DFT results

HSE12s predicts that a slab cut parallel to the (10$\bar{1}$0) plane of Co$_{2}$Ni$_{2}$Cu (thickness ≈ 8 Å, indices referred to the ordered cell, Pd substituted for the outermost Ni) has a net spin moment of 1.15 μB per atom.